DFT results

Crystal; System; Theory; Remark; Segregation energy at the most favourable site relative to the corresponding bulk CuAl2 site, negative if bound [eV]
Ta on the Al site at the (112)[1-10] symmetric tilt grain boundary of θ-CuAl2; number of solute atoms per unit GB area = 1.21 nm⁻²; RPBE; "not checked against measurements; may include another fault beside the boundary; a lower structure may exist"; -0.46